Simulation summary

Crystal & Symmetry & Case & Functional & Remark & Result \\
\hline
Ta$_{2}$C & P$\bar{3}$m1, trigonal & point defect Sn$_{C}$, chemical potentials bounded by the elemental phases or spontaneous vacancy formation, competing compounds not considered & optB86b-vdW on r2SCAN geometries & not checked against measurements & solution energy of Sn under Ta-rich conditions, relative to bulk Sn 7.14 eV; solution energy of Sn under C-rich conditions, relative to bulk Sn 9.13 eV \\
one extra Fe atom in organosilicate glass (SiCOH) with a 1:1 methyl:Si ratio & - & total charge +2, E$_{F}$ halfway between the band edges, sample mean over cells with the metal at each cell's lowest-energy site & DD-PBE0 on r2SCAN geometries & not checked against measurements; the glass is a bond-switching model & solution energy relative to a free Fe atom -0.90 eV \\
TiSi$_{2}$ & Cmcm, orthorhombic & point defect Re$_{Si}$, lowest-energy inequivalent site & PBEsol on r2SCAN geometries & not checked against measurements & solution energy of Re relative to bulk Re and bulk Si 1.48 eV \\
BSG oxide with a 4:15 B-to-Si atomic ratio (simulation cell Si$_{30}$B$_{8}$O$_{72}$) & - & one H2O molecule, energetically preferred site in one glass model, centered 2.54 Å from the nearest atom of the unperturbed network, closest approach H–O at 2.02 Å & PBE0-D3(BJ) on r2SCAN+rVV10 geometries & not checked against measurements; the glass is a bond-switching model & incorporation energy relative to the isolated gas species (negative if bound) -0.50 eV \\
a-Si:H (10% H, H$_{12}$Si$_{108}$ cell) & - & one Xe atom, energetically preferred site in one glass model, centered 2.82 Å from the nearest atom of the unperturbed network, closest approach Xe–Si at 3.05 Å & rev-vdW-DF2 on r2SCAN+rVV10 geometries & not checked against measurements; a learned potential made the glass & incorporation energy relative to the isolated gas species (negative if bound) 1.22 eV \\
an extra Ni atom in amorphous Zn2SiO4 & - & charge +2, Fermi level at mid-gap, mean over cells' lowest sites & r²SCAN & not checked against measurements; a learned potential made the glass & solution energy referenced to bulk Ni -0.12 eV; solution energy relative to a free Ni atom -4.71 eV \\
NiAl & Pm$\bar{3}$m, cubic & point defect Os$_{Al}$ & optB86b-vdW on r2SCAN geometries & not checked against measurements & solution energy of Os relative to bulk Os and bulk Al 2.53 eV \\
excess W atom in non-crystalline Al$_{3}$O$_{3}$N & - & total charge +2, E$_{F}$ halfway between the band edges, sample mean over cells with the metal at each cell's lowest-energy site & DD-PBE0 on r2SCAN geometries & not checked against measurements; a learned potential made the glass; the glass settled further in some cells & solution energy relative to a free W atom -3.31 eV \\
NbAl$_{3}$ & I4/mmm, tetragonal & point defect Ir$_{Nb}$, chemical potentials bounded by the elemental phases or spontaneous vacancy formation, competing compounds not considered & r²SCAN & not checked against measurements & solution energy of Ir under Nb-rich conditions, relative to bulk Ir 0.62 eV; solution energy of Ir under Al-rich conditions, relative to bulk Ir -1.30 eV \\
TaC & Fm$\bar{3}$m, cubic & V_Ta–Ar complex, Ar with 6 C and 12 Ta neighbors, including vacancy formation, chemical potentials from gaseous Ar and pure Ta & PBEsol on rescaled r2SCAN geometries & not checked against measurements & solution energy without ZPE correction 11.70 eV; ZPE-corrected solution energy (ZPE from r2SCAN) 11.76 eV \\
ZrSi$_{2}$ & Cmcm, orthorhombic & point defect Pd$_{Si}$, most stable of the symmetry-inequivalent sites, chemical-potential limits from the pure elements or the onset of spontaneous vacancies, other compounds neglected & r²SCAN & not checked against measurements & solution energy of Pd under Zr-rich conditions, relative to bulk Pd -1.44 eV; solution energy of Pd under Si-rich conditions, relative to bulk Pd -0.65 eV \\
W & Pm$\bar{3}$n, cubic & vanadium substitutional, lowest-energy inequivalent site & r²SCAN & not checked against measurements & solution energy of V relative to bulk V -0.26 eV \\